Computed values

| compound | symmetry | method | result |
|---|---|---|---|
| Rb2ThPuS4 | P2/m | r²SCAN+rVV10 | modulus of the Pu atomic spin moment with SO coupling 4.88 Bohr magnetons |
| Sr2CePuO6 | P2_1/c | r2SCAN meta-GGA | modulus of the Pu atomic spin moment with SO coupling 3.34 Bohr magnetons; spin contribution to the total magnetic moment with SOC 3.83 μB per formula unit |
| Ni7Pt3 | Pmm2 | r2SCAN meta-GGA | modulus of the Ni atomic spin moment with SO coupling 0.85 Bohr magnetons; modulus of the Pt atomic spin moment with SO coupling 0.31 Bohr magnetons; spin contribution to the total magnetic moment with SOC 6.36 μB per formula unit |
| TlCuBr5 | C2/c | r²SCAN+U+rVV10 | modulus of the Cu atomic spin moment with SO coupling 0.33 Bohr magnetons |
| NpAsP | P4/nmm | r2SCAN meta-GGA | modulus of the Np atomic spin moment with SO coupling 2.79 Bohr magnetons |
| Y2Sc2BiSb | I4mm | r²SCAN+rVV10 | modulus of the Y atomic spin moment with SO coupling 0.25 Bohr magnetons; modulus of the Sc atomic spin moment with SO coupling 0.65 Bohr magnetons; spin contribution to the total magnetic moment with SOC 3.02 μB per formula unit |
| Pa2CoC2 | I4/mmm | r2SCAN meta-GGA | modulus of the Co atomic spin moment with SO coupling 1.10 Bohr magnetons |
| Mn2Pd6Au | Fmmm | r2SCAN meta-GGA | modulus of the Mn atomic spin moment with SO coupling 4.16 Bohr magnetons |
| Hf6FeRh5 | Cmmm | r2SCAN meta-GGA | modulus of the Fe atomic spin moment with SO coupling 1.99 Bohr magnetons |
| Fe2IrPt | P4/mmm | r2SCAN meta-GGA | modulus of the Fe atomic spin moment with SO coupling 3.26 Bohr magnetons |
| VFeRuPt | Pmmm | r2SCAN meta-GGA | modulus of the V atomic spin moment with SO coupling 1.40 Bohr magnetons; modulus of the Fe atomic spin moment with SO coupling 3.11 Bohr magnetons; modulus of the Ru atomic spin moment with SO coupling 0.87 Bohr magnetons; modulus of the Pt atomic spin moment with SO coupling 0.17 Bohr magnetons; spin contribution to the total magnetic moment with SOC 2.49 μB per formula unit |
| Ti3MnIr4 | P4/mmm | r2SCAN meta-GGA | modulus of the Mn atomic spin moment with SO coupling 3.96 Bohr magnetons; modulus of the Ir atomic spin moment with SO coupling 0.39 Bohr magnetons; spin contribution to the total magnetic moment with SOC 5.80 μB per formula unit |